First-principles data

Cs4BiNbCl12 in R-3m by r2SCAN meta-GGA => atomic volume 33.3 Å3/atom
Zr3C2N in P6322, (10-10) surface, 9.7 Å film by GGA-PBEsol => average nearest-neighbor distance 2.208 Å, z_max − z_min of the slab's atomic positions 8.038 Å, minimum interatomic distance 2.084 Å
rock-salt PbSe in Fm-3m, (110) surface, 6.6 Å film by r2SCAN+rVV10 => work function φ 4.40 eV
L12 ScPt3 by GGA-PBE (remark: doubtful) => density of states within about 0.4 eV of the Fermi energy 0.632 states/eV per atom
CuAl6 in C2/m, (100) surface, 11.2 Å film by DFT-LDA (remark: doubtful: it includes the strain energy of another functional's geometry) => surface formation energy 1.09 J m-2
ordered GaSe0.5S0.5 in P3m1 by optB88-vdW => calculated energy gap 1.14 eV
La3YO6 in Pm, F atom occupying an O lattice site (site 6 of 6), 16.7% F by GGA-PBEsol => calculated largest energy gap near the Fermi level 3.072 eV, calculated energy separation between the highest filled and lowest empty states 0.000 eV
TeSe in C2 by r2SCAN+D4 => calculated energy gap 0.27 eV; vs measured: Se0.5Te0.5 (alloy, P3121): optical gap 0.75 eV (approximate, nominal composition, optical absorption)
MoVTe4 in P-6m2 by LDA (VWN) => density of states within about 0.4 eV of the Fermi energy 0.410 states/eV per atom, spin polarization near EF -16.00 %, maximum site-projected spin moment 0.774 Bohr magnetons
ordered In0.5Al0.5Se, freestanding sheet by revPBE+D3(BJ) (remark: doubtful) => ionization potential 5.95 eV
KLaTi2O6 in P4/mmm, Sb substituting for Ti, 25% Sb by GGA-PBEsol (remark: doubtful) => net spin magnetisation per cell 0.493 Bohr magnetons, maximum site-projected spin moment 0.270 Bohr magnetons
WMo in Cmmm, (010) surface, 6.7 Å film by PW91 (remark: doubtful: it includes the strain energy of another functional's geometry) => surface formation energy 3.04 J m-2
Lu in P63/mmc, (0001) surface, 5.5 Å film by r2SCAN meta-GGA (remark: doubtful: it includes the strain energy of another functional's geometry) => surface formation energy 1.20 J m-2
alpha-Ge3N4, neutral N interstitial, 28-atom cell by PBE0@PBE => calculated largest energy gap near the Fermi level 2.851 eV, calculated energy separation between the highest filled and lowest empty states 2.851 eV, net spin magnetisation per cell 1 Bohr magnetons, maximum site-projected spin moment 0.176 Bohr magnetons
Ge2WCrTe6 in R3, sheet, 2 layers by DFT-LDA => density of states within about 0.2 eV of the Fermi energy 0.751 states/eV per atom, spin polarization near EF -0.59 %, maximum site-projected spin moment 2.920 Bohr magnetons
FeCoNi in P3m1, (11-20) surface, 5.0 Å film by PW91 => work function φ 3.98 eV
ordered Sb2Se1.5Te1.5 in C2/m, freestanding sheet, 1 layer by PBE+D3(BJ) => energy of cleavage 0.43 J m-2
ordered AlP0.5As0.5 in R3m, N atom occupying a P lattice site, 1 in 7 by GGA-PBEsol => a-axis lattice constant 3.879 Å, unit cell dimension c 19.02 Å, mean dopant-site bond length (CN = 4) 1.995 Å, lattice volume change on a per-atom basis -4.628 %
ordered Ge0.25Si0.75 in P1, neutral Si-site vacancy (site 7 of 9), 24-atom cell by GGA-PBEsol => calculated energy separation between the highest filled and lowest empty states 0.000 eV
ZnGeAs2 in R3m, (11-20) surface, 8.0 Å film by GGA-PBE => conduction band minimum below the vacuum level 4.62 eV; vs measured: ZnGeAs2 (chalcopyrite, I-42d): electron affinity 4.2 eV
ordered MoS1.5Se0.5 in P3m1, neutral Se-site vacancy, 24-atom cell, from the pure elements by PET-OMat-S+D3(BJ) (machine-learned potential) => ΔEf 2.90 eV
La5YO9 in Cm, neutral O vacancy (site 5 of 9), 30-atom cell by r2SCAN meta-GGA => calculated largest energy gap near the Fermi level 3.332 eV, calculated energy separation between the highest filled and lowest empty states 0.614 eV
hexagonal CdTe, (10-10) surface, 12.1 Å film by revPBE (remark: doubtful: it includes the strain energy of another functional's geometry) => surface formation energy 0.12 J m-2
AlAs, (10-10) film, about 14 Å thick, with Sb for the outermost As by GGA-PBEsol => conduction band minimum below the vacuum level 3.84 eV